{"compound": "TiFeSb4(100) surface", "space_group": "I422", "system": "t_film = 6.6 Å", "method": "PBE", "electronic DOS in a window of about ±0.2 eV centered on the Fermi energy [states/eV per atom]": 0.855, "spin polarization near E_F [%]": -16.84, "largest local spin magnetic moment μ_spin [Bohr magnetons]": 2.034}
{"compound": "MgCd2ZnS2O2(110) surface", "space_group": "Amm2", "system": "t_film = 5.2 Å", "method": "PBE", "surface formation energy [J/m^2]": 0.66}